First-principles data

When In2AsSb (#122) is calculated with PBEsol, the energy of formation is -0.13 eV/atom. We ran PBEsol on Ca3Al2Te6 (#146) and found that its energy of formation is -0.85 eV/atom. We ran rVV10 on PbP2Te4 (#166) and found that its energy of formation is 0.06 eV/atom. When Ba4Ge3O10 (#139) is calculated with r²SCAN, the energy of formation is -2.41 eV/atom. We ran r²SCAN+D4 on Al5P3Bi2 (R3m) and found that its energy of formation is -0.30 eV/atom. When Au2HgGeS2Te2 (C2) is calculated with r²SCAN, the energy of formation is -0.15 eV/atom. When Ge3Se2Te (#11) is calculated with BEEF-vdW (remark: doubtful: it includes the strain energy of another functional's geometry), the energy of formation is -0.15 eV/atom. When HfTa3P4 (#221) is calculated with r²SCAN, the energy of formation is -0.68 eV/atom. When HgAg2SiTe4 (I-42m) is calculated with PET-OMat-S+D3(BJ) (machine-learned potential), the energy of formation is -0.03 eV/atom. Experiment gives WO3 (P21/c) a formation enthalpy of -201.45 kcal/mol (298 K, yellow form). When WO3 (Pbcm) is calculated with HSE06, the energy of formation is -2.12 eV/atom. We ran LDA on ZrAuAl (#216) and found that its energy of formation is -0.65 eV/atom. When MgCd3SeTe3 (#8) is calculated with r²SCAN, the energy of formation is -0.73 eV/atom. When Ta2V3CN4 (#156) is calculated with PBEsol, the energy of formation is -1.08 eV/atom. When BeAg2GeO4 (I-4) is calculated with LDA (remark: doubtful: it includes the strain energy of another functional's geometry), the energy of formation is -1.49 eV/atom. We ran SevenNet-l3i5+D3(BJ) (machine-learned potential) on Cs2OsO2Cl4 (C2/m) and found that its energy of formation is -1.42 eV/atom. When ScCuTe2 (#160) is calculated with AM05 (remark: doubtful: it includes the strain energy of another functional's geometry), the energy of formation is -0.76 eV/atom.